Calculated properties

When Nb9Bi (space group P4/nmm) is calculated with DFT (r2SCAN), the D_calc is 8.93 g/cc, the E_compound − E_competing phases is 22 meV/atom, the cohesive energy is 6.02 eV/atom and the Fermi-level density of states is 1.27 per eV per atom.